orthorhombic Cu5Ge [Cmmm] by vdW-DF2 -> formation energy 0.09 eV/atom
Mo3Cu2Al [P4/mmm] by DFT-PBEsol (remark: without LO-TO splitting) -> highest zone-center phonon frequency 354 cm-1
orthorhombic SrSnS2 [Pmc2_1] by DFT (LDA) (remark: doubtful: the gap is so narrow that the bands may be inverted) -> mean electron effective mass 0.12 m_e
Cd2Zn3S2Se3 [R3m], +2% biaxial strain in the (11-20) plane, other dimensions held by DFT-PBEsol -> energy relative to the unstrained cell 8.140 meV/atom, mean in-plane stress, positive in tension 2.689 GPa
rhombohedral Sb2Se2Te [R3m], -1% uniaxial strain along [0001] by r²SCAN+D3(BJ) -> mean transverse strain 0.192 %
trigonal Ga2AlPSb2 [P3m1] by HISS -> elastic constant C44 37.17 GPa, Poisson's ratio (Hill average) 0.242, Vickers hardness (empirical estimate) 6.328 GPa, longitudinal speed of sound in a polycrystal 5.089 km/s, transverse speed of sound in a polycrystal 2.970 km/s, elastic Debye temperature 332.4 K
rhombohedral InBiTe2 [R3m] by DFT-r2SCAN -> calculated band gap 0.42 eV
hexagonal BaHSCl [P6_3mc] by DFT-PBEsol -> lowest optical phonon at the zone centre (negative if imaginary) 43.59 cm⁻¹, mean electronic relative permittivity 3.496, long-wavelength refractive index (mean over directions) 1.870, birefringence (extraordinary less ordinary index) -0.074
orthorhombic NbVMo2 [Imm2] by DFT-r2SCAN -> volume 15.6 Å³/atom
ScZrNi2 [Fm-3m] by DFT-r2SCAN -> density of states within about 0.2 eV of the Fermi level 0.825 states/eV per atom, mean Fermi velocity 4.161 10⁵ m/s, shear modulus (Hill average) 46.01 GPa, Young's modulus (Hill average) 123.7 GPa, elastic constant C11 195.4 GPa, elastic constant C12 101.1 GPa
cubic AlVO4 (aluminium vanadate) [F-43m] by DFT-PBEsol -> formation energy -2.65 eV/atom
tetragonal CdCuOS [P4/nmm], -1.5% biaxial strain in the (100) plane by DFT-r2SCAN -> volume 15.9 Å³/atom
orthorhombic Be2AsN3 [Cmc2_1], at 10 GPa by DFT-HSE06 -> volume 8.2 Å³/atom
cubic Pt2Si (diplatinum silicide) [Fm-3m] by DFT-PBEsol -> density 15.24 g/cm³, mean distance to the nearest neighbour 2.455 Å, lattice constant a 5.670 Å, mean distance from the Pt site to its 4 nearest neighbours 2.455 Å; vs measured: Pt2Si (I4/mmm): density = 16.268 g/cm³ (X-ray)
trigonal HfPt2Se4Te2 [P-3m1] by DFT-HSE06 -> calculated band gap 0.00 eV
scheelite-type yttrium orthovanadate by DFT-HSE06 (remark: doubtful: it includes the strain energy of another functional's geometry) -> energy relative to the I41/amd structure 45.56 meV/atom